Simulation summary

(101) surface of α-cristobalite SiO2 with 4.9 Q³ silanols/nm², band of the O-H stretch of hydrogen-bonded OH bonded to Mo (one mode per cell) at the reacting site after the step O-MoOCl3* + H2O → O-MoOCl2(OH)* + HCl (earlier: MoOCl4 binds at O-H and loses Cl as HCl), cell area 1.6 nm²; GGA-PBEsol (remark: not checked against measurements; the product may have lower forms); surface-normal component of the infrared intensity per cell: 290 km/mol